When Y2Ni3RhSi4 (P-4m2) is calculated with r²SCAN, the modulus of rigidity (G) is 82.8 GPa, the elastic modulus (E) is 211 GPa, the Poisson's ratio is 0.27, the crystal density is 6.31 g/cm3, the bulk modulus (K) is 156 GPa and the universal anisotropic index is 0.25.

We ran r²SCAN on Mg5Ir6Si (Immm) and found that its minimum Ir–Si interatomic distance is 2.52 Å and its minimum Mg–Ir interatomic distance is 2.60 Å.

We ran HSE on P2Se6TbTl (No. 4) (remark: 4f levels left out) and found that its calculated electronic band gap is 2.07 eV.

We ran r²SCAN on Al2Ti5 (No. 12) and found that its formation enthalpy is -0.28 eV/atom.

We ran r²SCAN+rVV10 on HfK2MnSe4 (No. 10) and found that its electron effective mass m* is 0.54 m0.

When Cu2Zn3 (No. 43) is calculated with r²SCAN, the mean net atomic charge of Cu from Bader analysis is -0.17 e and the mean net atomic charge of Zn from Bader analysis is 0.11 e.

When MoPd (Pmma) is calculated with r²SCAN, the absorptive part of the interband relative permittivity at 3 eV is 27 and the absorptive part of the interband relative permittivity at 5 eV is 10.

We ran r²SCAN+U on Cs2LiV3F12 (R-3) and found that its magnetic polarization J is 0.25 T.